{"compound": "adsorbed H atom on SiCl-precovered Mo(321), SiCl precoverage 5.4 × 10¹⁴ cm⁻²", "system": "1.11 nm² cell", "method": "rev-vdW-DF2", "remark": "an adsorbed state may be short-lived; the layer is metastable", "shortest bond from adsorbate H to surface Mo [Å]": 1.92}